DFT results

[r²SCAN] tetragonal PtNi5Al6 in P4/mmm, No. 123, neutral Al monovacancy (V(Al)) (site 2 of 3), supercell of 48 atoms: DOS within ~0.4 eV of EF = 0.408 states/eV per atom
[HSE] wurtzite ZnSe in P63mc, No. 186: length of lattice vector a = 4.026 Å, lattice parameter c = 6.605 Å [lab value: a = 3.98, c = 6.53 Å (wurtzite)]